At the DFT (r2SCAN) level, monoclinic Y4O(NO3)(OH)9 (yttrium oxide nitrate hydroxide) [P2_1, no. 4] (remark: without LO-TO splitting) shows a highest optical phonon frequency at Γ of 3834 1/cm.